We ran HSE06+D3(BJ) on KNa2AuO (space group P4/mmm) (remark: doubtful: it includes the strain energy of another functional's geometry) and found that its excess enthalpy over a mechanical mixture of Pm-3m K3AuO and Pm-3m Na3AuO is 33.05 meV atom⁻¹.

We ran PW91 on the (010) surface of TiIrO4 (space group P21/c) (9.2 Å film) and found that its WF is 6.54 eV.

We ran AM05 on Sc2ZnAl (space group Fm-3m) and found that its electronic DOS in a window of about ±0.4 eV centered on the Fermi energy is 0.621 states/eV per atom.

We ran PET-OMAD-S (machine-learned potential) on the (100) surface of ordered Hf0.5Ti0.5N (space group P4/nmm) (7.8 Å thick layer) and found that its surface energy σ is 2.79 J m⁻².

When the point defect C_N (site 4 of 8) in ordered In0.375Ga0.5Al0.125N (space group Pm) (doped with 6.25% carbon) is calculated with PBE, the lattice parameter along the a axis is 5.797 Å, the b-axis length is 3.330 Å, the cell length c is 10.93 Å, the average of the 4 shortest interatomic distances from the doping site is 2.068 Å and the change in cell volume per atom is 0.715 %.

We ran PBEsol on SnHf2O6 (space group C222) and found that its V/N is 24.1 Å³ per atom.

When the neutral point defect Vac_Cd (6-fold site) in inverse spinel cadmium stannate (space group Imma) (relative to the pure elements, supercell of 28 atoms) is calculated with PBEsol, the ΔE_f is 4.99 eV.

We ran rSCAN on ordered Cs0.25K0.75F (space group Pm-3m) and found that its electron effective mass is 0.52 m_e.

When the neutral point defect Vac_Si in Ge2SiN4 (space group Cc) (28-atom supercell) is calculated with PBE0, the calculated HOMO-LUMO energy gap ΔE_HL is 2.371 eV, the total magnetic moment per cell is 4 Bohr magnetons and the largest on-site spin moment is 0.582 Bohr magnetons.

When a nanosheet of MgBr2 (magnesium bromide) is calculated with HSE06@PBE, the calculated band gap E_g is 6.20 eV.

We ran r²SCAN on the (110) surface of ordered Hf0.8Zr0.2C (space group C2/m) (9.3 Å thick layer) (remark: doubtful: it includes the strain energy of another functional's geometry) and found that its surface energy σ is 3.80 J m⁻².

We ran PBE+D3(BJ) on the (001) surface of S (sulfur) (space group Cmmm) (7.7 Å thick layer) and found that its electronic DOS in a window of about ±0.2 eV centered on the Fermi energy is 0.476 states/eV per atom.

We ran PBEsol on the neutral point defect Vac_Ga (4-fold site) in Ga2NAs (space group P3m1) (36-atom supercell) and found that its maximum host-atom displacement is 0.448 Å.

When the (010) surface of GaAl2As3 (space group Imm2) (18.1 Å thick layer) is calculated with PBE, the EA is 4.21 eV.

When the (0001) surface of trigonal tellurium (space group P3_221) (21.8 Å thick layer) is calculated with r2SCAN+rVV10, the WF is 4.67 eV. Experiment gives Te (P3121) a work function of 4.7 eV (polycrystal, preferred literature value).

We ran SevenNet-l3i5 (machine-learned potential) on Ge4CoSi11 (space group Cm) (widely separated impurity pair) and found that its pair binding energy (negative = bound) is 0.526 eV.